First-principles data

compound & symmetry & system & theory & remark & result \\
\hline
Hg5S3Te2 & I-4m2 & - & Stillinger-Weber (force field) & - & elastic constant C44 22.66 GPa; Poisson's ratio (Hill average) 0.357; longitudinal speed of sound in a polycrystal 3.089 km/s; transverse speed of sound in a polycrystal 1.455 km/s; elastic Debye temperature 160.1 K \\
Ti2HfPb3O9 & P4mm & - & SevenNet-l3i5 (machine-learned potential) & doubtful: it relaxed to a cell whose proportions differ from the given one's by over 8% & elastic constant C44 21.04 GPa \\
Ga2AsSb & P3m1 & at the lattice parameters of Al2AsSb & PET-OMat-S+D3(BJ) (machine-learned potential) & - & elastic constant C44 24.01 GPa; Poisson's ratio (Hill average) 0.276; longitudinal speed of sound in a polycrystal 4.245 km/s; transverse speed of sound in a polycrystal 2.361 km/s; elastic Debye temperature 264.6 K \\
IrLaKO4 & I4mm & - & SevenNet-l3i5 (machine-learned potential) & - & elastic constant C44 35.20 GPa \\